First-principles data

HSE06 + one-dimensional multiphonon theory predicts that the (Sc_Ga + N_i) complex in GaN (total magnetic moment 2 μB for q = +1 and 1 μB for q = 0) (remark: from an extrapolated curve; other routes probably dominate; depends on where the coupling is taken; such values missed their lab check badly, and real capture can be far faster) has a direct NMP electron capture cross section, 300 K, charge state +1 of 2.6e-15 cm², a direct NMP electron capture cross section, 150 K, charge state +1 of 2.5e-15 cm², a direct NMP electron capture cross section, 450 K, charge state +1 of 2.5e-15 cm², an electron capture coefficient C_n at 300 K by direct multiphonon capture, initial charge state +1 of 6.7e-08 cm³/s and a thermal activation energy of σ_n near 300 K, electron capture at q = +1 of 0.00 eV.